Task: estimate the r²SCAN+rVV10 result for Br6 Cu2 Mo1 [C2/m, No. 12].
Answer: volume 24.9 Å³ per atom